In8Al2P8BiSb (Pm), biaxial ε∥ = -2%, (010) plane by DFT-r2SCAN → calculated band gap 0.28 eV
Na2LiMnH6 (P-3m1) by DFT (LDA) → net magnetic moment 0.20 μB per atom
ordered IrRhZnAl0.75Ga0.25 (P-42m) by DFT (LDA) (remark: doubtful) → density of states within about 0.4 eV of the Fermi level 0.323 states/eV per atom
Zn4RhIrSr2 (Amm2), shear strain of +2.25% between the [001] and [100] directions by HISS → calculated band gap 0.00 eV